GaZn3Mo2Ta4 (space group Amm2) by AM05 (remark: doubtful: it includes the strain energy of another functional's geometry) → mixing energy relative to Ta2MoGa2 and Ta2MoZn2 in the P4/mbm structure -24.76 meV per atom
Ga3ZnMo2Ta4 (space group Amm2) by PET-OMAD-S (machine-learned potential) (remark: doubtful: the cell and its end members may not have kept one structure) → mixing energy relative to Ta2MoGa2 and Ta2MoZn2 in the P4/mbm structure -11.44 meV per atom
GaZnMoTa2 (space group Pmc21) by PET-OMAD-S (machine-learned potential) (remark: doubtful: the cell and its end members may not have kept one structure) → mixing energy relative to Ta2MoGa2 and Ta2MoZn2 in the P4/mbm structure -16.91 meV per atom